an O vacancy near the interface of SiO2 on the polar faces of 4H-SiC, 0.4 Å into the amorphous SiO2 from interface 2, the C face, (000-1), of 4H-SiC against SiO2, total charge 0, reaction: Si-C + H2 → Si-H + H-C by HISS (remark: one path at one site in one model; not checked against measurements) -> energy of the initial state relative to the neutral site alone and H2 in the gas 0.65 eV, energy of the transition state relative to the neutral site alone and H2 in the gas 1.61 eV, energy of the final state relative to the neutral site alone and H2 in the gas -1.35 eV
fluorosilicate glass (SiOF) with 7% F (modelled as Si36F8O68), reaction Si-O + H2 → Si-H + H-O of one molecule with one Si-O bond, at one 1.62 Å bond picked for a low transition state, with the attacked Si bonded to 1 F and 3 O, and the leaving O to 2 Si at an angle of 122° to the bond by rev-vdW-DF2 on r2SCAN+rVV10 geometries (remark: barely checked against measurements; the glass is a bond-switching model; probably about 0.2 eV too low, to judge by coupled cluster on molecules) -> transition-state energy (relative to the free gas and the empty glass) 2.22 eV, activation barrier (from the molecule's lowest state beside the bond) 2.29 eV
fluorinated α-Al2O3(0001) with 15.3 F/nm², ligand transfer F* + HI → I* + HF, which hands I to a top Al atom (originally bonded to 3 O and 3 F), lateral cell area of 1.37 nm² by r2SCAN+rVV10 (remark: not checked against measurements) -> adsorption energy before reaction (negative if bound) -0.16 eV, reaction energy (from the separated reactants to the separated products) 1.92 eV, reaction energy (from the separated reactants to the adsorbed products, before desorption) 1.75 eV, desorption energy of the gaseous product 0.17 eV
gaseous Hf(MeCp)Me(OMe), name: methoxo(methyl)(methylcyclopentadienyl)hafnium by ωB97M-V//ωB97X-D3(BJ) (remark: not checked against measurements; more diffuse functions might bind the anion more) -> adiabatic electron affinity 0.11 eV, anion vertical detachment energy 0.14 eV